Calculated properties

At the r²SCAN+U level, LuWO4 in P2/c shows a me* of 3.80 m_0.
At the r2SCAN level, GeSi in C2/m shows a me* of 0.34 m_0.
According to r²SCAN+rVV10, COSCl2 in P21/c has a me* of 2.10 m_0.
According to r2SCAN, Li4Dy3BiS8 in R-3m has a me* of 0.59 m_0.